surface reaction Ru(CH2CHCH2)(CH2CCH2)_ads → Ru(CH2CHCH2)_ads + CH2CCH2_ads over Ru(0001) by rev-vdW-DF2 -> Ru-C bond length in the transition state (breaking bond) 2.68 Å, ν‡ (magnitude of the imaginary frequency, fixed slab) 15 1/cm, net Bader charge of the adsorbate at the transition state -0.39 e, ZPE correction to Ea,fwd 0.06 eV
wurtzite AlN (P63mc, No. 186), C incorporated on the Al sublattice, q = +1, w/o free-carrier scattering, directional avg. by r2SCAN + T-matrix and Boltzmann transport (remark: this method missed its lab check on dopants that give free carriers; the defect's scattering is probably a little low) -> critical defect concentration for a 10% drop in κL at 300 K 2.2e+19 cm^-3, critical defect concentration for a 50% drop in κL at 300 K 3.7e+20 cm^-3
ZrSi2 (Cmcm, No. 63) by r2SCAN+rVV10//rev-vdW-DF2 -> ΔfH at T = 298 K within the harmonic approximation -0.692 eV per atom
unmodified anatase TiO2(101), reaction Ti* + 4 CH3OH(g) → Ti vacancy holding 4 H + Ti(OCH3)4(g) at a top Ti atom (originally bonded to 5 O), 1.55 nm^2 surface supercell by HSE06-D3(BJ)//r2SCAN+rVV10 (remark: r2SCAN+rVV10 missed its lab check on which materials etch) -> overall reaction energy, normalized per atom removed -0.25 eV
H added to a threefold-coordinated C atom (bonded to three Si) near the interface of SiO2 with the polar surfaces of 4H-SiC (model 3), 0.9 Å inside 4H-SiC from interface 2, SiO2/4H-SiC on the (000-1) C face by HSE06 (remark: one site in one model; a lower structure may be missing; this method missed its lab check) -> binding energy (positive if bound) relative to interstitial H 5.0 Å into the 4H-SiC (Fermi level at the VBM of 4H-SiC) 2.57 eV, binding energy (positive if bound) relative to interstitial H 5.0 Å into the 4H-SiC (Fermi level at mid-gap of 4H-SiC) 4.13 eV, binding energy (positive if bound) relative to interstitial H 5.0 Å into the 4H-SiC (Fermi level at the CBM of 4H-SiC) 1.99 eV
HfZrO4 (Pc, No. 7), complex formed by an O self-interstitial and W incorporated on the Hf sublattice, polar orthorhombic phase, Hf and Zr in alternate (001) planes, charge +2, on the O site with 2 Zr at 2.04 to 2.16 Å and 1 Hf at 2.13 Å, atom: W with 7 O at 1.86 to 2.14 Å, part of the defect by r2SCAN -> ground-state Bader charge of W 3.04 e
the gas-phase reaction Al(CH3CH(CH2)CH3)2I → Al(CH3CH(CH2)CH3)I + CH3CH(CH2)CH3 by CCSD(T)//PBE0-D3(BJ) (remark: not checked against measurements) -> molar reaction enthalpy at 298 K 325.9 kJ/mol
free pair of neutral vanadium and nickel atoms, lowest-energy state found, classical scattering from the repulsive branch, V incident on Ni at rest, as a function of laboratory energy by scalar-relativistic r2SCAN (remark: not checked against measurements) -> elastic stopping cross section at 187 eV 278 eV Å², elastic stopping cross section at 560 eV 520 eV Å², elastic stopping cross section at 1868 eV 943 eV Å², elastic stopping cross section at 5604 eV 1480 eV Å²